Simulation summary

formula	symmetry	system	method	remark	result	measured
CoCu2	I4/mmm	(001) surface, 22.5 Å film	DFT (PBE)	-	surface energy σ 1.49 J/m^2	-
AlGa₃P₂As₂ (112̄0) surface	R3m	7.9 Å thick layer	DFT (PBEsol)	-	electron affinity 4.22 eV	-
stannite SnHgCu₂Se₄	I4̄2m	-	hybrid DFT (HSE06)	-	computed widest band gap in the vicinity of the Fermi level 0.298 eV; computed highest occupied to lowest unoccupied eigenvalue gap 0.298 eV	band gap 0.17 eV (stannite, 300 K, direct)
Al₆In₃Zn	P1	-	DFT (LDA)	doubtful	electronic density of states near the Fermi level (within about 0.4 eV) 0.402 states/eV per atom	-
MoWSe₃Te	P3m1	bismuth at the molybdenum position, substituted fraction x = 1/4	PBE+D3(BJ)	-	computed widest band gap in the vicinity of the Fermi level 0.319 eV; computed highest occupied to lowest unoccupied eigenvalue gap 0.000 eV	-
Al2SeS	-	sheet	PBE+D3	doubtful	E_vac − E_VBM 6.01 eV	-
Al₃NiRu (100) surface	I4mm	7.6 Å thick layer	DFT (PBEsol)	-	surface energy σ 2.52 J/m^2	-
PtPdTe₂ (010) surface	P2₁/m	8.0 Å thick layer	DFT (PBEsol)	-	electronic density of states near the Fermi level (within about 0.2 eV) 0.415 states/eV per atom	-
Ga₂InN₃ (100) surface	Cmc2₁	14.9 Å thick layer	DFT (PBEsol)	-	surface energy σ 1.75 J/m^2	-
C49-titanium disilicide	-	-	LAK	-	electronic density of states near the Fermi level (within about 0.4 eV) 0.252 states/eV per atom	-
Ti₄C₃N	R3̄m	-	DFT (r2SCAN)	-	electronic density of states near the Fermi level (within about 0.2 eV) 0.192 states/eV per atom	-
NbS2	P63/mmc	sheet, 3 layers	LDA (VWN)	-	electronic density of states near the Fermi level (within about 0.2 eV) 0.832 states/eV per atom	-